Computed values

[MACE-MPA-0 (machine-learned potential)] ordered CdS0.5Se0.5 in P3m1, No. 156, neutral cadmium vacancy (next to 4 S), 32-atom cell, from the pure elements: E_form = 2.6 eV
[r2SCAN] wurtzite aluminium arsenide, neutral antisite aluminum on the arsenic sublattice, 36-atom cell: average outward displacement of the defect's nearest neighbors = 0.102 Å, displacement d_max of the most displaced host atom = 0.118 Å
[PBEsol] chalcopyrite CGSe(110) surface, 5.9 Å film: conduction band minimum below the vacuum level = 4.7 eV [experiment: CuGaSe2 (I-42d): electron affinity = 4 eV]
[r2SCAN] MgZn2O3 in P3m1: a = 3.253 Å, lattice parameter c = 15.51 Å
[PBE] ordered Al0.75Ga0.25P in P-43m, No. 215 (remark: doubtful: it includes the strain energy of another functional's geometry): E_form = -0.6 eV per atom
[LDA] B2CSe in R3m, No. 160, nanosheet, 4 layers: conduction band minimum below the vacuum level = 4.0 eV
[PBEsol] SnPtTe4 in C2/m, No. 12: a = 12.98 Å, cell length b = 4.128 Å, lattice parameter c = 7.223 Å, ρ_calc = 8.355 g/cm³, mean nearest-neighbour (NN) spacing = 2.761 Å, β angle of the conventional unit cell = 122.2 deg
[HSE06@PBE] Li2GaAlO4(010) surface in C2/m, No. 12, 4.3 Å film: conduction band minimum below the vacuum level = 3.0 eV